Simulation summary

PET-OMat-S (machine-learned potential) predicts that Ta3NbC4 (space group No. 65) has a shear modulus (Hill average) of 174.2 GPa, a Young's modulus (Hill average) of 440.2 GPa, a Poisson's ratio (Hill average) of 0.263, a longitudinal speed of sound in a polycrystal of 6.563 km/s, a transverse speed of sound in a polycrystal of 3.721 km/s and an elastic Debye temperature of 549.3 K.
PET-MAD-S 1.6+D3(BJ) (machine-learned potential) predicts that Ti3Pt3Ge2Si (space group C2221) has a shear modulus (Hill average) of 68.80 GPa, a Young's modulus (Hill average) of 181.8 GPa, a highest zone-centre vibration of the computed cell of 356.7 cm⁻¹ and an energy relative to the I-4m2 order of -0.269 meV/atom.
rigid-ion Morse (force field) gives MgZnGe2O6 (space group Cm) a shear modulus (Hill average) of 66.74 GPa, a Young's modulus (Hill average) of 169.7 GPa, a Poisson's ratio (Hill average) of 0.271, a longitudinal speed of sound in a polycrystal of 6.506 km/s, a transverse speed of sound in a polycrystal of 3.645 km/s and an elastic Debye temperature of 544.1 K.
SevenNet-l3i5 (machine-learned potential) predicts that ScVZn2 (space group No. 123) has a shear modulus (Hill average) of 29.60 GPa, a Young's modulus (Hill average) of 81.34 GPa, an elastic constant C11 of 118.2 GPa, an elastic constant C12 of 113.3 GPa, an elastic constant C13 of 100.9 GPa and an elastic constant C33 of 110.6 GPa.